With LAK, we obtain for Y2ScInN4 (I-4m2) a calculated minimum direct band gap of 1.434 eV. Calculations on Ge5SiP6 (Cm) (+2.4% uniaxial strain along [100]) with PET-OMAD-S+D3(BJ) (machine-learned potential) yield a strain energy per atom of 1.550 meV/atom and a uniaxial stress σ (positive in tension) of 1.117 GPa. Calculations on PdNi3 (Cmmm) with PBE yield a DOS within ~0.2 eV of EF of 1.676 states/eV per atom, a spin polarisation of the electronic states near the Fermi level of -80.15 %, a GH of 82.07 GPa, a Hill Young's modulus EH of 214.4 GPa, a largest local magnetic moment (spin contribution) of 0.748 μB and an isotropic Poisson ratio (VRH) of 0.306. With GW (G0W0@PBE), we obtain for zinc-blende aluminium phosphide (F-43m) a calculated energy band gap of 2.41 eV. As measured, it has a band gap of 2.49 eV (zincblende, 0 K, indirect).